Computed values

We ran r²SCAN on single-layer α-In2Se3-structured Ga2Se2Te with atomic planes Se/Ga/Se/Ga/Te from the bottom up (reversed form (fourfold metal above) on the polar form's lattice, polar form being the one with its fourfold metal below) (remark: not checked against measurements) and found that its electrostatic potential step (vacuum above minus below) is 1.458 V.